{"formula": "ordered PtSe0.5S0.5Te", "case": "2D slab", "xc": "GGA-PBE", "remark": "doubtful: it includes the strain energy of another functional's geometry", "ΔE_mix vs. isostructural 2D PtSeTe and 2D PtSTe [meV/atom]": -2.067}
{"formula": "ordered PtSe0.25S0.75Te", "case": "2D slab", "xc": "r²SCAN", "remark": "doubtful: the cell and its end members may not have kept one structure", "ΔE_mix vs. isostructural 2D PtSeTe and 2D PtSTe [meV/atom]": -1.633}